Rb2Li3VO4 (Ibam) was studied in PBE+U, where its energy of formation equals -2.0 eV/atom.
Within DFT (LDA), Li2NbBiO6 (R3) is found to have an energy of formation of -2.2 eV/atom.